In6PAs5 (space group Pm); MACE-MPA-0 (machine-learned potential); formation energy per atom -0.24 eV/atom
CuAl$_5$S$_8$ thiospinel; DFT (r2SCAN); formation energy per atom -1.19 eV/atom
TaOTe (space group Cmmm); DFT (PBE); formation energy per atom -1.14 eV/atom
Dy$_2$Fe$_{11}$Co$_6$C$_3$ (space group R-3m); DFT (PBE); formation energy per atom -0.09 eV/atom
Ba2BiTaO6 (space group P4/mmm); LAK (remark: doubtful: it includes the strain energy of another functional's geometry); formation energy per atom -2.65 eV/atom
Ru3Rh2 (space group C2/m); DFT (PBE); formation energy per atom 0.00 eV/atom
ThNi2 (space group P6/mmm); DFT (r2SCAN); formation energy per atom -0.37 eV/atom
Ta$_2$O$_5$ (space group I4/mmm); DFT (PBE); formation energy per atom -2.69 eV/atom [measured: Ta2O5 (phase not stated): formation enthalpy -2047 kJ/mol, or -3.0308 eV/atom (298 K)]
CrRu$_4$NbN$_6$ (space group P-3m1); PET-OMat-S (machine-learned potential); formation energy per atom 0.20 eV/atom
Ba$_3$O$_2$Se (space group P-3m1); LAK; formation energy per atom -2.53 eV/atom
HfPtSSe$_3$ (space group P3m1); PBE+D3(BJ); formation energy per atom -0.93 eV/atom
W$_3$MoGeSi$_7$ (space group Cm); LAK (remark: doubtful: it includes the strain energy of another functional's geometry); formation energy per atom -0.20 eV/atom
MnMg$_2$S$_3$ (space group I-4m2); DFT (PBE) (remark: doubtful: it includes the strain energy of another functional's geometry); formation energy per atom -1.15 eV/atom
MoWS4 (space group P-3m1); PBE+D3(BJ); formation energy per atom -0.99 eV/atom
Sr$_2$HfSnO$_6$ (space group Fm-3m); DFT (r2SCAN) (remark: doubtful: it includes the strain energy of another functional's geometry); formation energy per atom -3.12 eV/atom
PbCaTi$_2$O$_6$ (space group P4/mmm); SevenNet-l3i5 (machine-learned potential); formation energy per atom -2.69 eV/atom
HfRuMoN$_3$ (space group I4mm); MACE-MPA-0 (machine-learned potential) (remark: doubtful: it relaxed to a cell whose proportions differ from the given one's by over 8%); formation energy per atom -0.60 eV/atom
Pt$_2$GaSb (space group Pmn2$_1$); TPSS (remark: doubtful: it includes the strain energy of another functional's geometry); formation energy per atom -0.49 eV/atom
Li$_2$Fe$_2$CS (space group P4mm); PW91 (remark: doubtful: it includes the strain energy of another functional's geometry); formation energy per atom -0.30 eV/atom
TiZr$_2$Se$_6$ (space group Immm); MACE-MPA-0 (machine-learned potential); formation energy per atom -0.94 eV/atom
Li2MoO6Ti (space group P4/mmm); DFT (PBE); formation energy per atom -2.24 eV/atom
Ca$_2$SbPO$_6$ (space group Fm-3m); MACE-MPA-0 (machine-learned potential); formation energy per atom -2.14 eV/atom
ScCd$_3$C (space group Pm-3m); PET-OMat-S (machine-learned potential); formation energy per atom 0.75 eV/atom
antiperovskite Ni$_3$CdN; DFT (PBEsol); formation energy per atom -0.15 eV/atom